DFT results

We ran r2SCAN on Al2In2PbSrTe8 (P422, no. 89) and found that its CBM effective mass is 0.19 m₀.
When AgF6Rb (R-3, no. 148) is calculated with PBEsol (remark: doubtful: two programs disagree under PBEsol), the CBM effective mass is 4.91 m₀.
When Ca3STe2 (P-3m1) is calculated with rSCAN, the CBM effective mass is 0.39 m₀.
When PbS2Sn (Amm2, no. 38) (biaxially strained by -0.5% in the (001) plane) is calculated with r2SCAN+rVV10, the CBM effective mass is 0.22 m₀.
When C4H6N4O3Te2 (P-1, no. 2) is calculated with rVV10, the CBM effective mass is 1.45 m₀.
When Na2NbO4Tl (I-42m, no. 121) (biaxially strained by -1% in the (110) plane) is calculated with LDA, the CBM effective mass is 0.62 m₀.
We ran MS0 on InNbO6Pb2 (Fm-3m, no. 225) and found that its CBM effective mass is 0.28 m₀.
When C5H8Te3 (C2/c, no. 15) is calculated with HSE06+D3, the CBM effective mass is 1.02 m₀.
We ran PBEsol on Cd5S6SeZn2 (R3m, no. 160) (uniaxial [0001] strain of -1%) and found that its CBM effective mass is 0.12 m₀.
When AlNaTe2 (I-42d, no. 122) is calculated with r2SCAN, the CBM effective mass is 0.23 m₀.
We ran r2SCAN on YGa5AlN7 (R3m) (on the lattice of YSc5AlN7) and found that its CBM effective mass is 0.29 m₀.
When BI3 (P6_3/m, no. 176) (under 4 GPa pressure) is calculated with HSE06+D3, the CBM effective mass is 0.84 m₀.